formula  space group  method  remark  formation energy [eV per atom]  expt.
WMnFeGa  P-43m, #215  N12  -  -0.2  -
TiV2SnS8  P2/m  LDA  doubtful: it includes the strain energy of another functional's geometry  -1.0  -
ZrAgAl  P-62m, #189  PBEsol  -  -0.3  -
Mg3P2O8  Cmce, #64  PBEsol  -  -2.7  Mg3P2O8 (farringtonite, P21/c): formation enthalpy = -3780.7 kJ/mol (298 K)